formula, space group, case, theory, computed band gap [eV]
IrSnS, "P21/c, #14", -, HSE06, 1.1
Pb3SnO6, "R-3, #148", under uniaxial strain of +1% in the [11-20] direction, RS-DDH, 1.8